Computed values

cubic ZnPtSn in F-43m | r²SCAN | ρ 10.74 g/cm³ | mean distance to the closest neighbouring atom 2.670 Å | cell length a 6.166 Å | mean distance d_avg of the 4 nearest atoms from the Zn site 2.670 Å